DFT results

Compound & Space group & System & measured & Theory & Remark & Result \\
\hline
NbMoS$_2$Se$_2$ & P-6m2 & - & - & DFT (LDA) & - & DOS near E$_F$ (about ±0.4 eV) 0.473 states/eV per atom \\
Mg$_2$Zn$_5$Hg$_3$S$_6$Se$_4$ & C2 & - & - & DFT-PBEsol & - & ΔH$_f$ -0.67 eV per atom \\
Ti12FeCo3 & C2/m & - & - & DFT-PBEsol & - & ΔH$_f$ -0.21 eV per atom \\
Mg2Mo3O8 & P63mc & - & - & DFT-PBEsol & doubtful: this method may have relaxed the cell to another structure than the given one & ΔH$_f$ -2.30 eV per atom \\
intermetallic MgTaOs$_2$ & P4/mmm & - & - & hybrid DFT (HSE06) & - & calculated E$_g$ 0.00 eV \\
intermetallic VCr$_2$Mn & F-43m & - & - & r2SCAN+rVV10 & doubtful & net magnetic moment μ 0.01 μ_B/atom \\
intermetallic RuPtAl$_2$ & P4/mmm & substitutional gold on the platinum site, substituted fraction x = 1/8 & - & optPBE-vdW & - & DOS near E$_F$ (about ±0.4 eV) 0.243 states/eV per atom \\
intermetallic FeCo$_3$ & R-3m & (11-20) surface, 7.4 Å slab & - & DFT (r2SCAN) & - & DOS near E$_F$ (about ±0.2 eV) 0.769 states/eV per atom; electron spin polarization in an energy window around E$_F$ -67.02 %; largest atomic spin magnetic moment 3.276 Bohr magnetons \\
intermetallic MgAg$_2$Cu & Fm-3m & (110) surface, 4.4 Å slab & - & rev-vdW-DF2 & doubtful: the k-mesh, or the interpolation on it, may be too coarse & E$_{vac}$ − E$_F$ 4.36 eV \\
SrVSbO6 & Cm & - & - & DFT-PBEsol & doubtful: two programs disagree under PBEsol & CBM effective mass 3.76 m_0 \\
CrAs2 & C2/m & (100) surface, 11.5 Å film & - & PBEsol+DMFT & - & highest long-lived on-site d-electron moment in the paramagnetic (PM) phase 1.798 Bohr magnetons; largest instantaneous d-shell magnetic moment 2.588 Bohr magnetons \\
In$_6$NSbP$_2$As$_2$ & Cm & - & - & DFT (r2SCAN) & - & average distance between P and its 4 nearest neighbours 2.595 angstrom; average distance between Sb and its 4 nearest neighbours 2.779 angstrom \\
Sc$_3$Se$_2$S & Immm & (100) surface, 9.4 Å slab & - & DFT (r2SCAN) & - & mean distance to the closest neighbouring atom 2.575 angstrom; slab thickness between the outermost nuclei 7.889 angstrom; smallest interatomic separation 2.431 angstrom \\
MgLa3Pt2AuIn2 & Amm2 & (110) surface, 8.0 Å film & - & r2SCAN+SOC & - & DOS near E$_F$ (about ±0.2 eV) 0.713 states/eV per atom \\
InGa$_7$As$_2$Sb$_6$ & P1 & neutral gallium vacancy (site 1 of 7), 32-atom supercell & - & DFT-PBEsol & - & mean radial shift ⟨Δr⟩ of the defect's first neighbours (negative if inward) -0.371 angstrom; largest displacement magnitude among host-lattice atoms 0.456 angstrom \\
ZnAs$_2$ (zinc diarsenide) & P2$_1$/c & (001) surface, 7.8 Å slab & bulk ZnAs2 (P21/c): band gap = 0.92 eV & HSE12 & - & calculated direct gap E$_g$,dir 1.624 eV \\